First-principles data

r²SCAN+rVV10 gives a surface Al atom (bonded to 5 O, and to O of the adsorbate; 1.9 Å below the adsorbate-free surface's top heavy atom) beside intact adsorbed SiMe3(OEt) on amorphous Al2O3 with 7.2 OH per nm² (coverage 0.90 per nm²) (remark: one small patch, and a learned potential made the glass; the surface is metastable, as it has a lower form) a shortest bond length Al-O of 1.83 Å, a longest bond length Al-O of 2.17 Å and a bond length Al-O (to the adsorbate) of 1.99 Å.